Within DFT-PBEsol, rhombohedral AuHf2C [R3m] is found to have a calculated band gap of 0.00 eV.